Ruddlesden-Popper Sr5Hf4O13 (stress-free, space group Cmc21, the ideal Ruddlesden-Popper cell's axes a ≤ b, single domain at 0 K and fixed strain) was studied in r2SCAN+rVV10 with PBEsol's Born charges and ε∞ (remark: not checked against measurements), where its lowest principal static dielectric constant equals 20.4, its intermediate principal static relative permittivity equals 23.9 and its largest principal zero-frequency dielectric constant equals 30.6.
Within r2SCAN+rVV10 with PBEsol's Born charges and ε∞, the perovskite modification of NaTaO₃ (coherent (111) film at 0% biaxial strain, one P21/c domain, pseudocubic axes a, b, c from shortest to longest, 0 K, strain held constant) (remark: this method missed its lab check; functionals give different space groups; its force constants are noisier than usual; the soft mode is very sensitive to the pseudopotentials) is found to have a lowest principal static dielectric constant of 104, an intermediate principal static relative permittivity of 126 and a largest principal zero-frequency dielectric constant of 173.
rocksalt CaO with 4 Ca replaced by Zn in a supercell of 16 formula units (single SQS cell clamped at its stress-free shape and volume, P1 space group, pseudocubic setting with a ≤ b ≤ c, one domain, T = 0 K) was studied in GGA-PBEsol (remark: the same calculation in r2SCAN+rVV10 missed its lab check; functionals give different space groups), where its lowest principal static dielectric constant equals 22.2, its intermediate principal static relative permittivity equals 24.6 and its largest principal zero-frequency dielectric constant equals 31.3.
Nb-doped KTaO₃ perovskite (1 Nb replacing Ta per 8 f.u.) (sp. gr. R3m, zero-stress lattice held fixed, one domain at 0 K, pseudocubic a, b, c from shortest to longest) was studied in r2SCAN+rVV10 with PBEsol's Born charges and ε∞ (remark: this method missed its lab check; functionals disagree on whether it's polar; the soft mode is very sensitive to the pseudopotentials; the cell is polar, so this may be a frozen ferroelectric's response), where its lowest principal static dielectric constant equals 234, its intermediate principal static relative permittivity equals 285 and its largest principal zero-frequency dielectric constant equals 285.
perovskite-type SrZrO₃ co-doped on the Zr sublattice with 1 Zn and 2 Nb per 8 formula units (lowest-energy configuration located, stress-free, space-group symmetry P1̄, a_pc ≤ b_pc ≤ c_pc, clamped single domain at 0 K) was studied in LDA (remark: the same calculation in r2SCAN+rVV10 missed its lab check), where its lowest principal static dielectric constant equals 36.1, its intermediate principal static relative permittivity equals 39.5 and its largest principal zero-frequency dielectric constant equals 51.3.